Relaxed structures from a DFT study of a free-standing 0.47 nm diameter [111] nanowire of W (Im-3m); 3 atoms per repeat

They can include metastable forms, forms that only their symmetry keeps from distorting, and reference structures, such as a clean host or a free molecule. Many lattices were held, and may come from another functional.

A wire (3 W atoms, spin-polarized), relaxed in r2SCAN:
3
Lattice="2.7477 0 0 0 14 0 0 -7 12.1244" pbc="T F F"
W 0 3.5 4.758
W 0.916 2.37 6.714
W 1.832 4.63 6.714
